Cd3ZnS2Se2 (Amm2, #38), neutral V_Se center, 32-atom cell
functional: hybrid DFT (HSE06)
calculated widest gap near the Fermi level: 1.032 eV
calculated gap between filled and empty levels: 0.000 eV

Sn2PbP2Se6 (P-3, #147)
functional: DFT-PBEsol
volume: 27.1 Å³ per atom

tantalum rhenium silicide TaReSi (P31m, #157)
functional: DFT-PBEsol
density of states within about 0.4 eV of the Fermi level: 0.542 states/eV per atom

scandium manganese sulfide Sc2MnS4 (Fd-3m, #227), neutral V_S center, 28-atom cell, from the pure elements
functional: DFT (r2SCAN)
remark: not the ground state
formation energy: 4.95 eV

HfSiO4 (I41md, #109)
functional: WC
remark: doubtful: it includes the strain energy of another functional's geometry
energy of mixing from HfO2 and SiO2 in the P42/mnm structure: 161.1 meV/atom

Ru-Ir-Co compound RuIr4Co3 (P4/mmm, #123)
functional: DFT-PBEsol
transverse speed of sound in a polycrystal: 3.406 km/s
elastic Debye temperature: 483.5 K

Ba3Ta4O12 (Im-3m), Sb substituting for Ta, 1 in 8
functional: r2SCAN+SOC
density of states within about 0.4 eV of the Fermi level: 0.097 states/eV per atom

Cu-In-Sn compound CuInSn (P42/mmc, #131), (101)-oriented surface, 7.3 Å film
functional: HSE12
density of states within about 0.2 eV of the Fermi level: 0.287 states/eV per atom

indium selenide In3Se (R-3m, #166), (10-10)-oriented surface, 6.8 Å film
functional: hybrid DFT (HSE06)
density of states within about 0.2 eV of the Fermi level: 0.272 states/eV per atom

GaAl2AsSb2 (Cm, #8), (010)-oriented surface, 6.4 Å film
functional: rSCAN
electron affinity: 4.91 eV

barium manganese nitride Ba3MnN3 (P63/m, #176)
functional: PET-OMat-S (machine-learned potential)
volume: 23.7 Å³ per atom

Hf2ZrGeO8 (I-42m, #121), neutral Hf_i center, 24-atom cell, from the pure elements
functional: SevenNet-l3i5+D3(BJ) (machine-learned potential)
formation energy: 3.17 eV

Mg-La-Pd compound MgLaPd2 (R-3m, #166), neutral V_La center, 64-atom cell
functional: optB86b-vdW
density of states within about 0.4 eV of the Fermi level: 0.463 states/eV per atom

Y-Ru-Ni-Ga compound Y2RuNi3Ga4 (P-4m2, #115)
functional: DFT (r2SCAN)
density of states within about 0.4 eV of the Fermi level: 0.543 states/eV per atom

Fe5Al6 (Immm), (001) surface, 17.7 Å film
functional: DFT-PBEsol
density of states within about 0.2 eV of the Fermi level: 0.760 states/eV per atom
spin polarisation near the Fermi level: -39.01 %
largest spin moment on one atom: 1.981 μB

beryllium lanthanum lutetium sulfide BeLa3LuS7 (P63, #173), P_S center (site 1 of 3), 1 in 14
functional: hybrid DFT (HSE06)
remark: doubtful
net spin moment of the cell: 1 μB